Within rev-vdW-DF2//r2SCAN+rVV10, RuCp2 adsorbed on bare MgO(100) (coverage 0.71 per nm², intact) (remark: not checked against measurements) is found to have an adsorption energy (negative if bound) of -0.47 eV. gaseous PS (name: phosphorus monosulfide) was studied in ωB97M-V without VV10//ωB97X-D3(BJ), where its total dipole moment equals 0.69 D. Within r2SCAN-D4//PBE0-D3(BJ), the gas-phase reaction Sn(tfac)2 → Sn(tfac) + tfac (tfac: trifluoroacetylacetonato) (remark: not checked against measurements) is found to have an enthalpy of bond dissociation at 298 K of 364.9 kJ mol⁻¹. the gas-phase reaction Ti(NEtMe)4 + SiH4 → TiH(NEtMe)3 + SiH3(NEtMe) was studied in ωB97M-V//PBE0-D3(BJ) (remark: not checked against measurements), where its enthalpy of reaction at 298 K equals 48.9 kJ mol⁻¹, its reaction free energy at 298 K and 1 bar equals 40 kJ mol⁻¹, its reaction free energy at 500 K and 1 bar equals 32 kJ mol⁻¹ and its reaction free energy at 700 K and 1 bar equals 23 kJ mol⁻¹. Within r²SCAN, an O atom (bonded to 1 Ga and 2 Zn; 2.52 Å from the defect) at interstitial H (charge -1; as H on metal; nearest metals Zn at 1.6 Å, Ga at 1.8 Å, Zn at 2.8 Å, Zn at 2.9 Å and Ga at 2.9 Å) in amorphous 1:3:2 indium-gallium-zinc oxide (remark: not checked against measurements; a learned potential made the glass; usually not the lowest form at this charge; without the cell's charged background, about 0.2 eV higher per unit of positive charge; with the core hole its sign may differ) is found to have an initial-state O 1s binding energy relative to the average for oxygen in the defect-free film of -0.78 eV and an initial-state ΔBE(O 1s) vs. the same atom without the defect of -0.14 eV. Within transition-state theory with Eckart tunneling on PBE0-D3(BJ)//ωB97X-D3(BJ), the gas-phase silylation CoCp(CO)2 + SiH4 → Co(SiH3)(CO)2 + CpH (remark: not checked against measurements; needs a change of spin, so may be far slower) is found to have a log10 of the triplet-channel high-pressure limiting rate coefficient in cm³ molecule⁻¹ s⁻¹ at 100 °C of -32.3, a log10 of the triplet-channel high-pressure limiting rate coefficient in cm³ molecule⁻¹ s⁻¹ at 200 °C of -28.0, a log10 of the triplet-channel high-pressure limiting rate coefficient in cm³ molecule⁻¹ s⁻¹ at 300 °C of -25.1 and a log10 of the triplet-channel high-pressure limiting rate coefficient in cm³ molecule⁻¹ s⁻¹ at 400 °C of -23.1. Within HSE06 (relaxed in HSE06), O vacancy in amorphous In–Ga–O with a cation ratio In:Ga of 1:5 (180-atom supercell, sample 6, EF at the CBM, referenced to ½O2) (remark: a learned potential made the glass; not checked against measurements; corrected for the glass's own relaxation) is found to have a formation energy E^f[X^q] of the lowest-energy site, q = +2 of 2.83 eV. Within PW6B95-D3(BJ)//ωB97X-D3(BJ), the gas-phase reaction Ru(cyclo[CHCHCHCHN])(EtCp) + SiH(NH2)3 → RuH(cyclo[CHCHCHCHN]) + Si(NH2)3(cyclo[C(CH2CH3)CHCHCHCH]) (second reactant: a molecular model of a hydride on nitride; surface modeled: silicon nitride) (remark: not checked against measurements) is found to have a ΔH_rxn at 298 K of 357.2 kJ mol⁻¹.